Compound & Space group & Case & Method & Remark & Result & lab value \\
\hline
Ca3 La1 O9 Y3 & R3 & - & DFT-r2SCAN & - & crystal density 4.456 g/cm³; average nearest-neighbour interatomic distance 2.252 Å; unit-cell parameter a 5.835 Å; c lattice constant 25.40 Å; Ca-site bond distance averaged over the first neighbor shell 2.380 Å & - \\
Cr1 F6 Ge1 In1 & P3 & uniaxially strained by -0.75% along [11-20] & rVV10 & without LO-TO splitting & highest optical phonon frequency at Γ 533 cm^-1 & - \\
Sc3GeC & Pm-3m & - & TPSS & - & N(E) within ~0.4 eV of E_F 0.450 states/eV per atom & - \\
Cs1 O1 Rb1 & F-43m & - & DFT-PBEsol & - & optical constant n at 193 nm 1.578; optical extinction coefficient at a wavelength of 193 nm 1.097; direction-averaged n(0) 2.014; refractive index difference n_e − n_o 0.000 & - \\
rock-salt ZnO & - & under biaxial strain of +0.75% in the (110) plane & DFT-HSE06 & - & computed lowest direct bandgap 3.611 eV & unstrained ZnO (P63mc): band gap = 3.2 eV (300 K) \\
Ga1 In1 Te2 & R3m & - & r2SCAN+D3(BJ) & - & ΔE_f -0.4 eV atom⁻¹ & - \\
Al1 B4 N5 & Imm2 & under biaxial strain of +1% in the (001) plane & GFN1-xTB (tight binding) & - & computed lowest direct bandgap 2.918 eV & - \\
hawleyite (CdS) & - & uniaxial strain ∥ [001]: +2%, transverse dimensions constant & vdW-DF-cx & - & computed bandgap energy 1.0 eV & unstrained CdS (zincblende, F-43m): band gap = 2.4 eV (300 K, direct) \\